Simulation summary

LAK on r2SCAN geometries predicts that an O atom (bonded to 4 In; 3.02 Å from the defect) at interstitial H (charge -1; as H on metal; nearest metals In at 2.0 Å, In at 2.0 Å, In at 2.7 Å, In at 3.1 Å and In at 3.2 Å) in a-InZnO (In:Zn = 5:1) (remark: such values missed their lab check; a learned potential made the glass; usually not the lowest form at this charge; includes a lasting rearrangement of the glass) has a ¹⁷O quadrupolar coupling constant C_Q of 1.72 MHz. HSE06 on r2SCAN geometries predicts that an O atom (bonded to 3 In; 2.54 Å from the defect) at interstitial H (charge +1; as a hydroxyl; nearest metals In at 2.6 Å, In at 2.7 Å, In at 2.8 Å, Ga at 2.9 Å and In at 3.5 Å) in a-InGaO (In:Ga = 3:1) (remark: such values missed their lab check; a learned potential made the glass) has a ¹⁷O quadrupolar coupling constant C_Q of 5.84 MHz. HSE06 on r2SCAN geometries gives an O atom (bonded to 1 In, 1 Ga and 1 Zn; 3.49 Å from the defect) at an O vacancy holding one H (charge +1; as H on metal; the missing O was bonded to 1 In, 1 Ga and 1 Zn; nearest metals Ga at 1.5 Å, Zn at 2.4 Å, In at 3.3 Å, Zn at 3.4 Å and Zn at 3.4 Å) in InGaZnO$_4$ (amorphous, low density, 5.24 g/cm³) (remark: such values missed their lab check; a learned potential made the glass) a ¹⁷O quadrupolar coupling constant C_Q of 5.25 MHz. LAK on r2SCAN geometries predicts that an O atom (bonded to 2 In, 1 Ga and 1 Zn; 2.85 Å from the defect) (the higher in coupling of 2 such) at an O vacancy holding one H (charge -1; as H on metal; the missing O was bonded to 3 In; nearest metals In at 1.8 Å, In at 1.9 Å, In at 2.1 Å, Ga at 3.5 Å and In at 3.7 Å) in amorphous indium gallium zinc oxide with an atomic ratio of In:Ga:Zn = 3:1:1 (remark: such values missed their lab check; a learned potential made the glass; it may ionize in a larger cell; metals trap two of the electrons, and in HSE06 such forms are almost never as stable as charge +1) has a ¹⁷O quadrupolar coupling constant C_Q of 3.74 MHz. LAK on r2SCAN geometries gives an O atom (bonded to 1 In and 3 Zn; 3.39 Å from the defect) at interstitial H (charge +1; as a hydroxyl; nearest metals Zn at 2.5 Å, In at 2.5 Å, Zn at 2.8 Å, In at 2.8 Å and Zn at 2.8 Å) in amorphous In-Ga-Zn oxide (In:Ga:Zn = 1:3:6) (remark: such values missed their lab check; a learned potential made the glass) a ¹⁷O quadrupolar coupling constant C_Q of -2.22 MHz. r²SCAN gives an O atom (bonded to 3 In; 2.97 Å from the defect) at interstitial H (charge -1; as a hydroxyl; nearest metals Zn at 2.3 Å, In at 2.6 Å, In at 2.8 Å, Zn at 2.9 Å and In at 2.9 Å) in amorphous indium gallium zinc oxide with an atomic ratio of In:Ga:Zn = 5:1:6 (remark: such values missed their lab check; a learned potential made the glass; it may ionize in a larger cell; metals trap two of the electrons, and in HSE06 such forms are almost never as stable as charge +1) a ¹⁷O quadrupolar coupling constant C_Q of 3.11 MHz and a quadrupolar asymmetry parameter η$_Q$ of 0.44. LAK on r2SCAN geometries predicts that an O atom (bonded to 1 In and 2 Ga at 1.80 to 2.02 Å) in amorphous indium gallium zinc oxide with an atomic ratio of In:Ga:Zn = 2:1:1 (sample 4, generated by quenching, no defect introduced) (remark: such values missed their lab check; a learned potential made the glass) has a ¹⁷O quadrupolar coupling constant C_Q of 4.25 MHz. HSE06 on r2SCAN geometries predicts that an O atom (bonded to 1 In and 3 Zn; 3.23 Å from the defect) at an O vacancy (charge 0; the missing O was bonded to 1 In and 3 Zn; nearest metals Zn at 1.7 Å, In at 1.9 Å, Zn at 2.1 Å, Zn at 2.4 Å and Zn at 3.2 Å) in a-InZnO (In:Zn = 1:3) (remark: such values missed their lab check; a learned potential made the glass; it may ionize in a larger cell; the sign means little, as η is near 1) has a ¹⁷O quadrupolar coupling constant C_Q of 1.62 MHz. LAK on r2SCAN geometries gives an O atom (bonded to 4 In; 3.39 Å from the defect) at interstitial H (charge -1; as H on metal; nearest metals In at 1.8 Å, In at 2.0 Å, In at 2.5 Å, In at 3.3 Å and In at 3.7 Å) in amorphous In$_2$O$_3$ (a-In$_2$O$_3$) (remark: such values missed their lab check; a learned potential made the glass; usually not the lowest form at this charge) a ¹⁷O quadrupolar coupling constant C_Q of 3.39 MHz. LAK on r2SCAN geometries gives an O atom (bonded to 2 In and 2 Ga; to 1 In and 2 Ga without the defect; 3.56 Å from the defect) at an O vacancy (charge +2; the missing O was bonded to 3 In and 1 Ga; nearest metals In at 2.2 Å, Ga at 2.3 Å, In at 2.5 Å, In at 2.6 Å and Ga at 3.8 Å) in a-InGaO (In:Ga = 1:1) (remark: such values missed their lab check; a learned potential made the glass) a ¹⁷O quadrupolar coupling constant C_Q of 2.28 MHz. LAK on r2SCAN geometries predicts that an O atom (bonded to 3 Ga and 1 Zn; 2.92 Å from the defect) at an O vacancy (charge 0; the missing O was bonded to 2 Ga and 1 Zn; nearest metals Ga at 1.5 Å, Ga at 1.6 Å, Zn at 2.1 Å, Zn at 3.4 Å and Ga at 3.5 Å) in amorphous In-Ga-Zn oxide (In:Ga:Zn = 1:2:1) (remark: such values missed their lab check; a learned potential made the glass) has a ¹⁷O quadrupolar coupling constant C_Q of 3.86 MHz. LAK on r2SCAN geometries predicts that an O atom (bonded to 1 In and 2 Ga; 1.66 Å from the defect) at interstitial H (charge +1; as a hydroxyl; nearest metals Ga at 2.4 Å, Ga at 2.5 Å, Ga at 2.5 Å, Ga at 2.7 Å and In at 3.2 Å) in amorphous indium gallium zinc oxide with an atomic ratio of In:Ga:Zn = 1:3:2 (remark: such values missed their lab check; a learned potential made the glass; the sign means little, as η is near 1) has a ¹⁷O quadrupolar coupling constant C_Q of 3.62 MHz. r²SCAN gives an O atom (bonded to 3 Ga; 3.79 Å from the defect) at interstitial H (charge +1; as a hydroxyl; nearest metals Ga at 2.4 Å, Ga at 2.5 Å, Ga at 2.7 Å, Ga at 3.1 Å and Ga at 3.3 Å) in amorphous Ga$_2$O$_3$ (a-Ga$_2$O$_3$) (remark: such values missed their lab check; a learned potential made the glass; includes a lasting rearrangement of the glass) a ¹⁷O quadrupolar coupling constant C_Q of 6.17 MHz and a quadrupolar asymmetry parameter η$_Q$ of 0.35. HSE06 on r2SCAN geometries gives an O atom (bonded to 1 In and 2 Ga; 3.13 Å from the defect) at an O vacancy (charge 0; the missing O was bonded to 2 In and 1 Ga; nearest metals In at 1.8 Å, In at 2.3 Å, Ga at 2.6 Å, Ga at 3.0 Å and Ga at 3.3 Å) in amorphous indium gallium zinc oxide with an atomic ratio of In:Ga:Zn = 3:2:1 (remark: such values missed their lab check; a learned potential made the glass; it may ionize in a larger cell) a ¹⁷O quadrupolar coupling constant C_Q of 6.20 MHz. LAK on r2SCAN geometries predicts that an O atom (bonded to 3 Ga; 2.63 Å from the defect) at interstitial H (charge -1; as H on metal; nearest metals Ga at 1.6 Å, Ga at 2.2 Å, Ga at 3.2 Å, Ga at 3.3 Å and In at 3.4 Å) in amorphous indium gallium zinc oxide with an atomic ratio of In:Ga:Zn = 1:4:1 (remark: such values missed their lab check; a learned potential made the glass; usually not the lowest form at this charge; includes a lasting rearrangement of the glass) has a ¹⁷O quadrupolar coupling constant C_Q of 4.36 MHz. r²SCAN predicts that an O atom (bonded to 2 Ga and 1 Zn; 3.79 Å from the defect) at interstitial H (charge +1; as a hydroxyl; nearest metals Zn at 2.3 Å, Ga at 2.4 Å, Zn at 2.6 Å, Zn at 2.8 Å and Ga at 3.1 Å) in a-GaZnO (Ga:Zn = 2:1) (remark: such values missed their lab check; a learned potential made the glass) has a ¹⁷O quadrupolar coupling constant C_Q of 4.03 MHz and a quadrupolar asymmetry parameter η$_Q$ of 0.66. r²SCAN predicts that an O atom (bonded to 4 Zn; 3.22 Å from the defect) at interstitial H (charge -1; as H on metal; nearest metals Ga at 1.6 Å, Zn at 2.6 Å, Zn at 2.9 Å, Zn at 3.0 Å and Zn at 3.0 Å) in amorphous indium gallium zinc oxide with an atomic ratio of In:Ga:Zn = 1:1:4 (remark: such values missed their lab check; a learned potential made the glass; usually not the lowest form at this charge; the sign means little, as η is near 1) has a ¹⁷O quadrupolar coupling constant C_Q of 2.38 MHz and a quadrupolar asymmetry parameter η$_Q$ of 0.98. HSE06 on r2SCAN geometries gives an O atom (bonded to 3 In; to 3 In and 1 Ga without the defect; 1.90 Å from the defect) at an O vacancy (charge +2; the missing O was bonded to 4 In; nearest metals In at 2.1 Å, In at 2.3 Å, In at 2.7 Å, In at 2.9 Å and In at 3.2 Å) in amorphous indium gallium zinc oxide with an atomic ratio of In:Ga:Zn = 10:1:1 (remark: such values missed their lab check; a learned potential made the glass) a ¹⁷O quadrupolar coupling constant C_Q of -3.39 MHz. r²SCAN predicts that an O atom (bonded to 1 In and 2 Ga; 3.71 Å from the defect) at interstitial H (charge -1; as a hydroxyl; nearest metals Zn at 2.3 Å, Ga at 2.5 Å, Zn at 2.6 Å, In at 2.8 Å and Zn at 2.9 Å) in amorphous indium gallium zinc oxide with an atomic ratio of In:Ga:Zn = 4:2:3 (remark: such values missed their lab check; a learned potential made the glass; it may ionize in a larger cell; metals trap two of the electrons, and in HSE06 such forms are almost never as stable as charge +1; includes a lasting rearrangement of the glass) has a ¹⁷O quadrupolar coupling constant C_Q of 4.60 MHz and a quadrupolar asymmetry parameter η$_Q$ of 0.60. r²SCAN gives an O atom (bonded to 1 In, 1 Ga and 1 Zn; 2.04 Å from the defect) at interstitial H (charge +1; as a hydroxyl; nearest metals Zn at 2.4 Å, Zn at 2.4 Å, In at 2.7 Å, In at 3.4 Å and Ga at 3.5 Å) in amorphous indium gallium zinc oxide with an atomic ratio of In:Ga:Zn = 2:2:1 (remark: such values missed their lab check; a learned potential made the glass) a ¹⁷O quadrupolar coupling constant C_Q of 4.80 MHz and a quadrupolar asymmetry parameter η$_Q$ of 0.11. HSE06 on r2SCAN geometries gives an O atom (bonded to 1 In and 2 Ga; 2.45 Å from the defect) at interstitial H (charge -1; as H on metal; nearest metals Ga at 1.6 Å, In at 2.2 Å, Ga at 3.0 Å, Zn at 3.0 Å and Ga at 3.3 Å) in amorphous indium gallium zinc oxide with an atomic ratio of In:Ga:Zn = 2:3:1 (remark: such values missed their lab check; a learned potential made the glass; usually not the lowest form at this charge; includes a lasting rearrangement of the glass) a ¹⁷O quadrupolar coupling constant C_Q of 4.98 MHz. HSE06 on r2SCAN geometries gives an O atom (bonded to 3 In at 2.07 to 2.14 Å) in amorphous In-Ga-Zn oxide (In:Ga:Zn = 3:1:2) (defect-free, quenched sample 4) (remark: such values missed their lab check; a learned potential made the glass) a ¹⁷O quadrupolar coupling constant C_Q of 2.85 MHz.